Calculated properties

[r2SCAN meta-GGA] C (Fd-3m), interstitial Co: distance from the Co atom to its nearest neighbour, C (charge +1) = 1.67 Å, distance from the Co atom to its nearest neighbour, C (charge 0) = 1.67 Å, distance from the Co atom to its nearest neighbour, C (charge -1) = 1.72 Å
[DD-RSH-CAM] 4H-SiC (P63mc), Co on Si's site, on the 2b site with 4 C neighbours at a mean 1.89 Å: distance from the Co atom to its nearest neighbour, C (charge +1) = 2.01 Å, displacement of the Co atom from the lattice site (charge +1) = 0.01 Å, distance from the Co atom to its nearest neighbour, C (charge 0) = 1.98 Å, displacement of the Co atom from the lattice site (charge 0) = 0.04 Å, distance from the Co atom to its nearest neighbour, C (charge -1) = 1.99 Å, displacement of the Co atom from the lattice site (charge -1) = 0.01 Å